Computed values

According to AK13, the V_Hg^{0} defect in ordered Cd0.25Hg0.25Zn0.5S (I-4) (cell size N_atoms = 32) (remark: doubtful: the moment doesn't fit the electron count, so bands are partly filled on this k-mesh) has a calculated widest band gap in the vicinity of the Fermi level of 2.252 eV and a calculated HOMO-LUMO energy gap ΔE_HL of 0.000 eV.